reaction Mo((CH3)3CN)2(CH3)Cl* + H* → Mo((CH3)3CN)2Cl* + CH4* on Mo(110); harmonic transition-state theory on RPBE//rev-vdW-DF2 (remark: a ligand is bound by another atom than usual; further bonds break past the saddle); lg(k_f/s⁻¹) at 200 °C, site-normalised, unit coverages 2.2; lg(k_f/s⁻¹) at 300 °C, site-normalised, unit coverages 4.1; lg(k_f/s⁻¹) at 400 °C, site-normalised, unit coverages 5.4
bimolecular surface reaction of RuF5 and AlH3 adsorbates to AlH3F and RuF4 adsorbates on the (0001) face of ruthenium; harmonic transition-state theory on r2SCAN+rVV10//rev-vdW-DF2 (remark: the same calculation in rev-vdW-DF2 missed its lab check on barriers); lg(k_f/s⁻¹) at 200 °C, site-normalised, unit coverages 9.9; lg(k_f/s⁻¹) at 300 °C, site-normalised, unit coverages 10.4; lg(k_f/s⁻¹) at 400 °C, site-normalised, unit coverages 10.8; log10 of the site-normalized backward rate constant in s⁻¹ at unit coverages, 300 °C -10.6
cyclo[CH(O)CHCHCHCHCH]* + O* → cyclo[CCHCH(O)CHCHCH]* + OH* on Rh(211); harmonic transition-state theory on r2SCAN+rVV10//rev-vdW-DF2 (remark: the same calculation in rev-vdW-DF2 missed its lab check on barriers; a lower minimum lies just before the saddle; the slab's lower magnetic state isn't used); lg(k_f/s⁻¹) at 200 °C, site-normalised, unit coverages 3.8; lg(k_f/s⁻¹) at 300 °C, site-normalised, unit coverages 5.4; lg(k_f/s⁻¹) at 400 °C, site-normalised, unit coverages 6.5
CH2OH(ads) → CHOH(ads) + H(ads) on the Ir(111) surface; harmonic transition-state theory on optB88-vdW//rev-vdW-DF2 (remark: the same calculation in rev-vdW-DF2 missed its lab check on barriers); log10(k_1/s⁻¹), forward step, T = 200 °C 8.3; log10(k_1/s⁻¹), forward step, T = 300 °C 9.1; log10(k_1/s⁻¹), forward step, T = 400 °C 9.6; log10 of the site-normalized backward rate constant in s⁻¹ at unit coverages, 300 °C 4.5